a-In–Ga–Zn–O with cation ratio In:Ga:Zn = 1:3:2, H atom (neighbours Zn at 1.60 Å (which has 3 O), Ga at 1.95 Å (4 O); nearest O at 2.46 and 2.52 Å) at an O vacancy holding one H (charge 0; as H on metal; the missing O was bonded to 2 Ga and 1 Zn; nearest metals Ga at 1.9 Å, Zn at 1.9 Å, Ga at 2.5 Å, Ga at 3.2 Å and In at 3.4 Å) by r²SCAN (remark: a learned potential made the glass; this form is never the stable one in HSE06) => s-projected atomic spin population (PAW sphere) 0.003 electrons
bare silicon (001) wafer surface, 2×1 reconstructed, reaction BH3(g) → BH2* + H* (dissociative adsorption; BH2 goes to the Sb atom and H to the Si atom) at the two atoms of one dimer (bare Si and bare Sb), 2.36 nm² supercell by HSE06-D3(BJ)//r²SCAN+rVV10 (remark: r2SCAN+rVV10 missed its lab check on barriers; a higher saddle may lie on the way; other bonds change too) => barrier for the reverse reaction 0.90 eV
isolated slab with 6 metal-atom layers built from bulk P21/c Hf0.5Zr0.5O2 in the (001) orientation, hafnium planes alternating with zirconium planes, each surface having 1 oxygen atom(s) per 27 Å² cell replaced with 2 chlorine atoms apiece by r²SCAN+rVV10 (remark: the same calculation in HSE06 missed its lab check; the k-mesh can miss a band edge) => bulk-referenced IP of the surface with the higher vacuum energy 8.60 eV, depth of the bulk valence band maximum below the lower of the two surface vacuum levels 8.19 eV
H_i point defect near the interface of a-Al2O3 on a-SiO2, d = 3.6 Å from interface 2 into a-SiO2, bonding: 1 O (q = +1), 1 Si (q = -1) by HISS (remark: one site in one model; a metastable level in HSE06; a lower state of another sort isn't counted; the same calculation in HSE06 missed its lab check) => E(+1/0) − EV, with EV of amorphous Al2O3 5.62 eV, E(0/-1) − EV, with EV of amorphous Al2O3 4.04 eV
Ta_W substitutional defect in amorphous WN, mean value over the sites sampled by PBEsol on r²SCAN geometries (remark: not checked against measurements; a learned potential made the glass; some hops differ from the host atom's; sites were chosen for an easy hop of the host's atom) => impurity–vacancy binding energy with a neighboring V_W (positive values mean attraction) -0.04 eV, excess activation energy of vacancy-mediated hopping over W's own (hop barrier difference less vacancy binding) -0.16 eV
a-In–Ga–Zn–O with cation ratio In:Ga:Zn = 10:1:1, O atom (bonded to 3 In and 1 Zn at 1.97 to 2.36 Å), non-defective cell, melt-quench realization 4 by r²SCAN (remark: such values missed their lab check; a learned potential made the glass; the sign means little, as η is near 1) => ¹⁷O NMR quadrupolar coupling parameter C_Q -1.35 MHz, EFG tensor asymmetry 0.91
gas-phase reaction PMe2(CF3) → PMe2 + CF3 by a collision-limit estimate on ωB97M-V//PBE0-D3(BJ) (remark: not checked against measurements) => log10(k∞,max/s⁻¹) at 200 °C -16.7, log10(k∞,max/s⁻¹) at 300 °C -10.4, log10(k∞,max/s⁻¹) at 400 °C -6.1
methylated amorphous SiO2 (a model of SiOCH), with 2.8 Si-CH3 and 1.4 OH per nm², reaction [C4H12NSi]* + Ru(tmm)(CO)3 → [C4H12NSi]Ru(tmm)(CO)2* + CO (Ru(tmm)(CO)3 = tricarbonyl(trimethylenemethane)ruthenium) at a full inhibitor layer of bis(dimethylamino)dimethylsilane (bound by SiMe2(NMe2)2 + H* → SiC4H12N* + C2H7N; 0.7 per nm²), 1.45 nm² cell, gas at 10 Pa by transition-state theory on ωB97M-V//r²SCAN+rVV10 (remark: not checked against measurements; one patch of a glass that a learned potential made; the slab may have a lower form; with estimated vibrations) => EA (Arrhenius) for volatile product desorption at 250 °C 0.16 eV, log10 k in s⁻¹ for the product desorption step at 250 °C 12.4
B3 AlAs, Li on the Al site, N_defect = 1e20 cm^-3, charge state -2, free-carrier scattering omitted by r²SCAN + T-matrix and Boltzmann transport (remark: this method missed its lab check on dopants that give free carriers; the defect's scattering is probably a little low; the change in the bonds probably reaches beyond the atoms calculated) => thermal conductivity (lattice part, 200 K) 54.7 W/(m K), thermal conductivity (lattice part, 400 K) 31.7 W/(m K), thermal conductivity (lattice part, 600 K) 23.0 W/(m K)
dissociation of adsorbed AlH(CH3)2F into AlH(CH3)2* and F* on Al-terminated Al3Ti(110) by harmonic transition-state theory on optB88-vdW//rev-vdW-DF2 (remark: the same calculation in rev-vdW-DF2 missed its lab check on barriers) => log10 of the forward rate constant in s⁻¹ at 200 °C 7.0, log10 of the forward rate constant in s⁻¹ at 300 °C 7.9, log10 of the forward rate constant in s⁻¹ at 400 °C 8.5, log10 of the reverse reaction rate per site in s⁻¹ at unit coverages and 300 °C 12.7
C (space group Fd-3m, No. 227), substitutional Ir impurity, most stable configuration of each charge state by DD-r²SCAN => acceptor ionization energy (0/−) 4.54 eV, pressure derivative of the (0/-1) level position above the valence-band maximum 3 meV/GPa, d[EC − ε(0/-1)]/dP 3 meV/GPa
one Ti atom on substrate-free monolayer 1H-MoSe2 with a Mo-centred vacancy complex that includes all six Se neighbours, three from each face by RPBE on r²SCAN+rVV10 geometries (remark: not checked against measurements; may not be converged; the empty opening is metastable; leaving the opening costs more) => barrier to cross the sheet from its most stable binding site 0.69 eV